Simulation summary

Compound  Symmetry  System  Method  Remark  Result
La3NiGa5  P-62m  -  r²SCAN  -  mean atomic volume 22.1 Å^3/atom
In3Ga2AsSb4  Imm2  -  HSE06  -  calculated electronic band gap 0.19 eV
TaCu5  P-62m  -  r²SCAN  -  density of electronic states g(E) within roughly 0.2 eV on either side of the Fermi level 0.399 states/eV per atom; total energy with respect to the P4/mmm structure 31.34 meV atom⁻¹
C7H4Br2S  P21/m  -  r2SCAN+rVV10  -  enthalpy of formation 0.09 eV/atom
TaNb2Cr2N5  Imm2  -  GGA-PBEsol  -  total magnetic moment per atom 0.46 Bohr magnetons per atom
Cs2PbHfSe4  P2/m  -  SCAN+rVV10  -  enthalpy of formation -1.25 eV/atom
Mn5Sn6  Immm  -  GGA-PBEsol  not the ground state  enthalpy of formation 0.25 eV/atom
TaSn2S6  R-3  -  r2SCAN+rVV10  -  mean atomic volume 22.7 Å^3/atom
La4IrSeS2  P2/m  uniaxial strain ∥ [001]: +2.4%  r²SCAN  -  unit-cell edge length a 7.351 Å; b 4.151 Å; lattice parameter c 7.653 Å; ρ_calc 6.771 g/cc; avg. NN distance rNN 2.925 Å; minimum first-shell distance around La 2.844 Å
BaSr3O3  Imm2  -  PBEsol+D3  doubtful: it includes the strain energy of another functional's geometry  enthalpy of formation -2.39 eV/atom
Hf3TaS2Te5Se  Pm  +3% biaxial strain in the (010) plane, other dimensions held  rVV10  -  density of electronic states g(E) within roughly 0.4 eV on either side of the Fermi level 0.420 states/eV per atom; elastic strain energy 10.53 meV atom⁻¹; ⟨σ∥⟩ (tension positive) 1.847 GPa
Ge7S2SeTe4  R3m  -  r²SCAN  doubtful: the gap is so narrow that the bands may be inverted  effective mass of electrons 0.22 mₑ
Y2PbC  P63/mmc  -  HSE06  -  elastic constant C33 152.9 GPa; elastic constant C44 44.59 GPa; ν (Hill average) 0.232; polycrystalline longitudinal elastic wave velocity vl 4.546 km s⁻¹; S-wave velocity of the polycrystalline material 2.687 km s⁻¹; Debye temperature from elastic constants 312.3 K
RuCu2Al3  P-3m1  -  GGA-PBEsol  -  bulk modulus B0 161 GPa
Ta3Ir4Co  P4/mmm  on the lattice of Ta3Ir4Al  r²SCAN  -  avg. NN distance rNN 2.718 Å; average Co-site bond length (12 nearest neighbors) 2.697 Å
Nd2NiO4  I4/mmm  -  HSE06  -  total magnetic moment per atom 0.86 Bohr magnetons per atom
Hf2ZrTiSe8  P2  biaxially strained by -0.8% in the (100) plane  rev-vdW-DF2  -  mean atomic volume 23.8 Å^3/atom
PbZn3S2Se2  Pmm2  -  HSE06  -  calculated electronic band gap 1.67 eV
AgScSe2  P42/m  -  HSE06  -  calculated electronic band gap 3.29 eV
Sr3NiBi2O9  P-3m1  -  r²SCAN  -  density of electronic states g(E) within roughly 0.4 eV on either side of the Fermi level 0.100 states/eV per atom
ScFe5  P6/mmm  sheared by +1.5% between the [1-100] and [11-20] axes  r²SCAN  -  density of electronic states g(E) within roughly 0.2 eV on either side of the Fermi level 0.827 states/eV per atom; spin polarization near the Fermi level -64.27 %; largest atomic spin magnetic moment 2.649 μB; elastic strain energy 0.567 meV atom⁻¹; shearing stress 0.867 GPa
Ti4CoCu8Al3  P4/mmm  biaxially strained by +1.6% in the (001) plane  GGA-PBEsol  -  calculated electronic band gap 0.00 eV
CaAgGa3  I-4m2  -  LDA  -  enthalpy of formation -0.42 eV/atom
HfO  P-62m  uniaxial strain ∥ [11-20]: -1%  HSE06  doubtful  calculated electronic band gap 0.45 eV